DFT results

We ran PBEsol on Ge1 Mg3 S2 Se2 in No. 65 and found that its vL (polycrystal) is 5.753 km s⁻¹, its vt (polycrystal) is 3.367 km s⁻¹ and its θD from elastic constants is 413.7 K.

We ran MACE-MPA-0 (machine-learned potential) on antifluorite Li2Se and found that its vL (polycrystal) is 5.083 km s⁻¹, its vt (polycrystal) is 3.117 km s⁻¹ and its θD from elastic constants is 387.6 K.

We ran r²SCAN on Ni1 Te2 in No. 205 (on the lattice of PdTe2) and found that its vL (polycrystal) is 2.864 km s⁻¹, its vt (polycrystal) is 1.534 km s⁻¹ and its θD from elastic constants is 174.9 K.

We ran PBEsol on Al2 Ta1 Zn1 in No. 123 and found that its vL (polycrystal) is 5.433 km s⁻¹, its vt (polycrystal) is 3.102 km s⁻¹ and its θD from elastic constants is 415.0 K.